Sn3Si3Ge8 in Cm / MACE-MPA-0 (machine-learned potential) / ΔH_mix relative to Sn3Ge4 (C2/m) and Si3Ge4 (C2/m) 23.32 meV atom⁻¹